First-principles data

VP2 (C2/m) was studied in LDA, where its DOS near E$_{F}$ (about ±0.2 eV) equals 0.167 states/eV per atom.
Within r2SCAN+D3(BJ), ScTiP$_{2}$ (R-3m, rhombohedral) (external pressure of 20 GPa) is found to have a DOS near E$_{F}$ (about ±0.2 eV) of 0.420 states/eV per atom and a ⟨v$_{F}$⟩ of 5.235 10⁵ m/s.
La4CSeS2 (P2/m) was studied in r2SCAN, where its DOS near E$_{F}$ (about ±0.2 eV) equals 0.344 states/eV per atom.
Within PBEsol+D3(BJ), MgAu2ZnGa (P3m1) is found to have a DOS near E$_{F}$ (about ±0.2 eV) of 0.245 states/eV per atom.
Within HSE06, AgIn$_{5}$ (P-62m, hexagonal) (remark: doubtful: it relaxed to a cell whose proportions differ from the given one's by over 8%) is found to have a DOS near E$_{F}$ (about ±0.2 eV) of 0.378 states/eV per atom.
Within HSEsol+SOC, WMoRuPt (Ama2, orthorhombic) (in the unit cell of NbMoRuPt) is found to have a DOS near E$_{F}$ (about ±0.2 eV) of 0.439 states/eV per atom.
Within r2SCAN+rVV10, ReNbB$_{2}$ (Amm2, orthorhombic) is found to have a DOS near E$_{F}$ (about ±0.2 eV) of 0.404 states/eV per atom and a ⟨v$_{F}$⟩ of 6.147 10⁵ m/s.
Within PBEsol, orthorhombic Cu2GeSe3 (Imm2) (+1% biaxial strain in the (001) plane, other dimensions held) is found to have a DOS near E$_{F}$ (about ±0.2 eV) of 0.163 states/eV per atom, an energy difference ΔE with respect to the unstrained lattice of 2.011 meV per atom and a direction-averaged in-plane stress σ$_{ip}$ (positive for tension) of 1.475 GPa.
Ti$_{2}$SiC (P4/mmm, tetragonal) (ε = +1% along [100], all other strain components zero) was studied in AM05, where its DOS near E$_{F}$ (about ±0.2 eV) equals 0.224 states/eV per atom and its ⟨v$_{F}$⟩ equals 3.235 10⁵ m/s.
Within r2SCAN, In$_{4}$NP$_{2}$As (R3m, rhombohedral) (external pressure of 6 GPa) is found to have a DOS near E$_{F}$ (about ±0.2 eV) of 0.063 states/eV per atom.
Sr$_{2}$Pt$_{2}$InSi (P4mm, tetragonal) was studied in vdW-DF2, where its DOS near E$_{F}$ (about ±0.2 eV) equals 0.791 states/eV per atom.
Within vdW-DF, Ni$_{6}$Zn$_{2}$N (P4/mmm, tetragonal) is found to have a DOS near E$_{F}$ (about ±0.2 eV) of 0.716 states/eV per atom.
Within rVV10, CuPtF6 (R-3) (+2% uniaxial strain along [0001]) is found to have a DOS near E$_{F}$ (about ±0.2 eV) of 0.674 states/eV per atom, a near-E$_{F}$ spin polarization of -99.97 % and a maximum local spin moment of 0.682 μB.
Hf$_{3}$Te$_{2}$ (I4/mmm, tetragonal) (+1.5% (001) biaxial strain, out-of-plane dimension fixed) was studied in optB88-vdW, where its DOS near E$_{F}$ (about ±0.2 eV) equals 0.595 states/eV per atom and its direction-averaged in-plane stress σ$_{ip}$ (positive for tension) equals 3.046 GPa.
Within r2SCAN, AgAl$_{3}$ (Pmmm, orthorhombic) is found to have a DOS near E$_{F}$ (about ±0.2 eV) of 0.308 states/eV per atom, an unscreened plasma energy averaged over polarisation directions of 9.543 eV and a ρ$_{0λ}$ averaged over transport directions of 7.553 10⁻¹⁶ Ω m².
Within LDA, BaSrZnAg (F-43m, cubic) is found to have a DOS near E$_{F}$ (about ±0.2 eV) of 0.795 states/eV per atom and a ⟨v$_{F}$⟩ of 4.381 10⁵ m/s.
Within PBEsol, CuInBi (P6$_{3}$mc, hexagonal) is found to have a DOS near E$_{F}$ (about ±0.2 eV) of 0.460 states/eV per atom.
PdPtSi$_{2}$ (Pmc2$_{1}$, orthorhombic) was studied in HSE06, where its DOS near E$_{F}$ (about ±0.2 eV) equals 0.196 states/eV per atom.
Within LDA, MoTaW$_{4}$ (Cmmm, orthorhombic) is found to have a DOS near E$_{F}$ (about ±0.2 eV) of 0.413 states/eV per atom.
ordered W$_{1.5}$Mo$_{1.5}$Rh (P-4m2, tetragonal) was studied in r2SCAN+SOC (remark: doubtful), where its DOS near E$_{F}$ (about ±0.2 eV) equals 1.033 states/eV per atom.
Within HSEsol, CoAg$_{5}$ (Cmmm, orthorhombic) (in the unit cell of PtAg$_{5}$) is found to have a DOS near E$_{F}$ (about ±0.2 eV) of 0.238 states/eV per atom, a near-E$_{F}$ spin polarization of -3.69 % and a maximum local spin moment of 2.071 μB.
Within PBEsol, MoNiGe (P-6m2) is found to have a DOS near E$_{F}$ (about ±0.2 eV) of 1.095 states/eV per atom, a ⟨v$_{F}$⟩ of 2.417 10⁵ m/s, a VRH shear modulus G of 88.34 GPa, a Hill Young's modulus E$_{H}$ of 234.4 GPa, an elastic stiffness constant C$_{11}$ of 344.9 GPa and an elastic stiffness constant C$_{12}$ of 204.1 GPa.
Within HSE06, Cu2GeTe3 (Imm2) (-0.75% uniaxial strain along [001]) is found to have a DOS near E$_{F}$ (about ±0.2 eV) of 0.065 states/eV per atom.
LaAuMn2 (R3m) was studied in HSE06 (remark: not the ground state), where its DOS near E$_{F}$ (about ±0.2 eV) equals 0.526 states/eV per atom, its near-E$_{F}$ spin polarization equals 8.64 % and its maximum local spin moment equals 4.525 μB.